Simulation summary

Task: estimate the DFT-HSE06 result for Rb2PaI2Cl4 (I4/mmm).
Answer: calculated band gap 3.35 eV

Task: estimate the DFT-r2SCAN result for Mg2NiRh2PdZn2 (P-4m2).
Answer: electric field gradient V$_{zz}$ at Zn -0.31 ×10²¹ V/m², Zn quadrupolar asymmetry parameter η$_Q$ 0.86, magnitude of C$_Q$(Zn) 0.908 MHz and highest zero-field quadrupole resonance frequency of the Zn nuclei 0.246 MHz

Q: What does DFT-r2SCAN give for Y$_{10}$RuIn$_3$ (#194)?
A: The ρλ figure of merit along the worst transport axis is 77.3 ×10⁻¹⁶ Ω m².

Q: What does DFT-r2SCAN give for BaSr3Mg (C2/m)?
A: The net magnetization is 0.03 Bohr magnetons per atom.